Calculated properties

- SrGe2O5 [Cmce, no. 64]: a search for surface states (r2SCAN) computed reach of empty surface states into the gap 0.00 eV, computed reach of filled surface states into the gap 0.00 eV, computed part of the gap that surface states fill 0.00 eV
- barium copper telluride (BaCu2Te2) [Pnma, no. 62]: a search for surface states (r2SCAN+rVV10) (remark: may differ on a face or cut of like energy) computed reach of empty surface states into the gap 0.00 eV, computed reach of filled surface states into the gap 0.00 eV, computed part of the gap that surface states fill 0.00 eV
- Ag2MgSnSeS3 [Cm]: a search for surface states (r2SCAN+rVV10) (remark: a learned potential puts a cut that couldn't be used 0.16 J/m² lower) computed reach of empty surface states into the gap 0.00 eV, computed reach of filled surface states into the gap 0.10 eV, computed part of the gap that surface states fill 0.10 eV
- HgAg2SiTeSe3 [Cm, no. 8]: a search for surface states (r2SCAN+rVV10) (remark: may differ on a face or cut of like energy; a learned potential puts a cut that couldn't be used 0.08 J/m² lower; a narrow gap among heavy atoms, without spin-orbit coupling) computed reach of empty surface states into the gap 0.00 eV, computed reach of filled surface states into the gap 0.00 eV, computed part of the gap that surface states fill 0.00 eV
- BaSnAs2O8 [C2/m, no. 12]: a search for surface states (r2SCAN) (remark: may differ on a face or cut of like energy) computed reach of empty surface states into the gap 0.04 eV, computed reach of filled surface states into the gap 0.56 eV, computed part of the gap that surface states fill 0.60 eV
- InTa3O9 [C2/c]: a search for surface states (r2SCAN) computed reach of empty surface states into the gap 1.13 eV, computed reach of filled surface states into the gap 0.10 eV, computed part of the gap that surface states fill 1.23 eV
- barium tantalum oxide (BaTa2O6) [Pbam, no. 55]: a search for surface states (r2SCAN) (remark: may differ on a face or cut of like energy) computed reach of empty surface states into the gap 0.08 eV, computed reach of filled surface states into the gap 0.06 eV, computed part of the gap that surface states fill 0.14 eV
- silver mercury tin selenide (Ag4Hg3Sn2Se9) [P1, no. 1]: a search for surface states (r2SCAN+rVV10) (remark: may differ on a face or cut of like energy; a narrow gap among heavy atoms, without spin-orbit coupling) computed reach of empty surface states into the gap 0.00 eV, computed reach of filled surface states into the gap 0.04 eV, computed part of the gap that surface states fill 0.04 eV
- alpha-ZnP2: a search for surface states (r2SCAN) computed reach of empty surface states into the gap 0.00 eV, computed reach of filled surface states into the gap 0.00 eV, computed part of the gap that surface states fill 0.00 eV
- MgSr2TeO6 [C2/m, no. 12]: a search for surface states (r2SCAN) (remark: may differ on a face or cut of like energy) computed reach of empty surface states into the gap 0.32 eV, computed reach of filled surface states into the gap 0.13 eV, computed part of the gap that surface states fill 0.45 eV
- gallium aluminum nitride (GaAl2N3) [Cm, no. 8]: a search for surface states (r2SCAN) (remark: may differ on a face or cut of like energy) computed reach of empty surface states into the gap 0.73 eV, computed reach of filled surface states into the gap 0.37 eV, computed part of the gap that surface states fill 1.10 eV
- mercury zinc telluride (HgZn2Te3) [Cc, no. 9]: a search for surface states (r2SCAN+rVV10) (remark: may differ on a face or cut of like energy) computed reach of empty surface states into the gap 0.00 eV, computed reach of filled surface states into the gap 0.00 eV, computed part of the gap that surface states fill 0.00 eV
- Al2SbAs [P-4m2, no. 115]: a search for surface states (r2SCAN+rVV10) (remark: may differ on a face or cut of like energy) computed reach of empty surface states into the gap 0.09 eV, computed reach of filled surface states into the gap 0.01 eV, computed part of the gap that surface states fill 0.09 eV
- Ca2YW2O12As [I41/a, no. 88]: a search for surface states (r2SCAN) computed reach of empty surface states into the gap 0.01 eV, computed reach of filled surface states into the gap 0.00 eV, computed part of the gap that surface states fill 0.01 eV
- PrInS2 [R-3m]: a search for surface states (r2SCAN+rVV10) (remark: 4f levels left out) computed reach of empty surface states into the gap 0.00 eV, computed reach of filled surface states into the gap 0.00 eV, computed part of the gap that surface states fill 0.00 eV
- calcium niobium oxide (CaNb2O6) [P21/c, no. 14]: a search for surface states (r2SCAN) computed reach of empty surface states into the gap 0.00 eV, computed reach of filled surface states into the gap 0.48 eV, computed part of the gap that surface states fill 0.48 eV
- SnCdCu2Te3S [Cm, no. 8]: a search for surface states (r2SCAN) (remark: a learned potential puts a cut that couldn't be used 0.14 J/m² lower; a narrow gap among heavy atoms, without spin-orbit coupling) computed reach of empty surface states into the gap 0.00 eV, computed reach of filled surface states into the gap 0.00 eV
- strontium praseodymium copper selenide (SrPrCuSe3) [Pnma, no. 62]: a search for surface states (r2SCAN) (remark: may differ on a face or cut of like energy; 4f levels left out) computed reach of empty surface states into the gap 0.00 eV, computed reach of filled surface states into the gap 0.80 eV, computed part of the gap that surface states fill 0.80 eV
- Cd2Sn2As3P [C2]: a search for surface states (r2SCAN+rVV10) (remark: may differ on a face or cut of like energy) computed reach of empty surface states into the gap 0.00 eV, computed reach of filled surface states into the gap 0.00 eV, computed part of the gap that surface states fill 0.00 eV
- luzonite AlGa3As4: a search for surface states (r2SCAN+rVV10) computed reach of empty surface states into the gap 0.17 eV, computed reach of filled surface states into the gap 0.00 eV, computed part of the gap that surface states fill 0.17 eV
- barium cadmium oxide (BaCd2O3) [Pmmn, no. 59]: a search for surface states (r2SCAN) computed reach of empty surface states into the gap 0.00 eV, computed reach of filled surface states into the gap 0.00 eV, computed part of the gap that surface states fill 0.00 eV
- spinel Sn3N4 [Fd-3m]: a search for surface states (r2SCAN) (remark: may differ on a face or cut of like energy) computed reach of empty surface states into the gap 0.00 eV, computed reach of filled surface states into the gap 0.96 eV, computed part of the gap that surface states fill 0.96 eV
- Ge-III: a search for surface states (r2SCAN) (remark: may differ on a face or cut of like energy) computed reach of empty surface states into the gap 0.19 eV, computed reach of filled surface states into the gap 0.21 eV, computed part of the gap that surface states fill 0.40 eV
- wurtzite-kesterite ZnAg2SiS4: a search for surface states (r2SCAN) computed reach of empty surface states into the gap 0.00 eV, computed reach of filled surface states into the gap 0.06 eV, computed part of the gap that surface states fill 0.06 eV